Computed values

Within SevenNet-0+D3(BJ) (machine-learned potential), Rb3Te2Se (space group P3) (remark: doubtful: it relaxed to a cell whose proportions differ from the given one's by over 8%) is found to have a V/N of 42 Å³/atom.